r²SCAN run on orthorhombic LaPtSi2(110) slab [#63] finished: surface energy = 1.33 J m⁻²
r²SCAN run on tetragonal Cs2CoF5(100) slab [#123] finished: surface energy = 0.22 J m⁻²
r²SCAN run on hexagonal Ca4Mg3H14(10-12) slab [#189] finished: surface energy = 0.68 J m⁻²
r²SCAN run on tetragonal Na4SnS4(112) slab [#114] finished: surface energy = 0.38 J m⁻²
r²SCAN run on CdZn4Se4S [Imm2], (010) surface finished: surface energy = 0.40 J m⁻²
r²SCAN run on orthorhombic Cs2S3(001) slab [#36] (remark: perhaps lowered by a distortion) finished: surface energy = 0.19 J m⁻²
r²SCAN run on Th2TiAl3 [R-3m], (20-25) surface finished: surface energy = 1.58 J m⁻²
r²SCAN run on hexagonal Hf2GaN(10-10) slab [#194] finished: surface energy = 1.67 J m⁻²
r2SCAN+rVV10 run on monoclinic P2Cl4(11-1) slab [#14] finished: surface energy = 0.12 J m⁻²
r²SCAN run on hexagonal Zr5Sn3Si(0001) slab [#193] finished: surface energy = 1.71 J m⁻²
r²SCAN run on orthorhombic FeCoB(101) slab [#69] finished: surface energy = 2.68 J m⁻²
r²SCAN run on Ni2In-type Rb2S(0001) slab (remark: perhaps lowered by a distortion) finished: surface energy = 0.22 J m⁻²
r2SCAN+rVV10 run on orthorhombic ScAsTe(103) slab [#62] finished: surface energy = 0.82 J m⁻²
r²SCAN run on orthorhombic Gd2Co2Al(013) slab [#71] finished: surface energy = 1.21 J m⁻²
r2SCAN+rVV10 run on triclinic P4O7Se(-111) slab [#2] finished: surface energy = 0.18 J m⁻²
r2SCAN+rVV10 run on monoclinic LiBH3(101) slab [#14] finished: surface energy = 0.28 J m⁻²
r2SCAN+rVV10 run on triclinic C16H12N2ClF(011) slab [#2] finished: surface energy = 0.13 J m⁻²
r²SCAN run on Ba3CrN3 [P63/m], (10-11) surface, no spin finished: surface energy = 0.60 J m⁻²
r2SCAN+U run on rhombohedral SrNi4O8(01-18) slab [#166] finished: surface energy = 0.89 J m⁻²
r²SCAN run on KPtBi2 [R3m], (01-18) surface finished: surface energy = 0.41 J m⁻²
r²SCAN run on tetragonal Fe5Sn7(211) slab [#107] finished: surface energy = 0.83 J m⁻²
r²SCAN run on cubic YNiSb(100) slab [#216], spin-unpolarized finished: surface energy = 1.29 J m⁻²
r²SCAN run on tetragonal V3Cr2(107) slab [#139] finished: surface energy = 2.73 J m⁻²
r2SCAN+U run on rhombohedral LiFe2Rh3O8(01-12) slab [#160] (remark: may be polar) finished: surface energy = 1.24 J m⁻²